Computed values

Compound & Symmetry & System & Method & Remark & Result \\
\hline
InAl2Sb3 (010) & Cc, no. 9 & 20.0 Å film & LDA & doubtful: it includes the strain energy of another functional's geometry & E_surf 0.62 J/m^2 \\
BaPdAs & - & slab cut parallel to the (11-20) plane, about 9 Å thick, with Co for the outermost Pd & HSE06 & - & work function Φ 3.13 eV \\
MgGa2GeN4 & I-42m, no. 121 & - & PET-OMat-S (machine-learned potential) & - & enthalpy of formation -0.55 eV/atom \\
CaPtAuAl2 (100) & P4/nmm, no. 129 & 4.3 Å film & HSE06 & - & theoretical E_gap 0.00 eV \\